First-principles data

Formula & Case & Theory & Length of the shortest adsorbate-to-surface Cl-Cu bond [Å] \\
\hline
Cl2 on clean Cu(111) & coverage 1.14 per nm², reacted: split into 2 × Cl (on Cu), 1 Cl-Cl bond opened & rev-vdW-DF2 & 2.37 \\